Simulation summary

palladium at the (10-11)[1-210] symmetric tilt grain boundary in hcp ruthenium, substituting on the most compressed Ru site, one solute atom per 0.66 nm²
functional: r2SCAN meta-GGA
remark: this method missed its lab check
dopant or impurity segregation energy, bulk Ru substitutional site as zero (negative if trapped): -0.09 eV